First-principles data

Q: What does r2SCAN+rVV10 give for the band of the antisymmetric Si-H stretch of SiH2 bonded to Cl and Ge (one mode per cell) at the reacting site after the step SiH2Cl2(g) → SiH2Cl* + Cl* (at two bonded surface atoms (bare Ge and bare Ge)) on otherwise hydrogen-terminated Si(110) surface (1.3 nm² cell) (remark: the product may have lower forms)?
A: The mean length of the stretching bonds is 1.478 Å and the Cartesian force constant between the bond's two atoms (along the bond) is 17.3 eV/Å².